Computed values

PBEsol predicts that Au3Mg4 in I4/mmm has a volume of 17.8 A^3/atom.
BEEF-vdW gives Ag2BiSbS2Cl4 in Amm2 (remark: doubtful: it includes the strain energy of another functional's geometry) an E_f of -0.65 eV/atom.